Computed values

- Al vacancy on Al-terminated L12 Al3Sc(210), ideal cut, lowest-energy termination: DFT-r2SCAN (remark: this method missed its lab check on pure metals' adatoms; its lowest form is 2 × Al vacancy plus Al adatom; a lower path may exist; a lower form of the defect may exist; uses lower magnetic states in which it wasn't relaxed; this ideal face wouldn't be stable in equilibrium) migration barrier across [001] 1.49 eV, E_saddle (⊥ [001], relative to the unreconstructed defect) 1.48 eV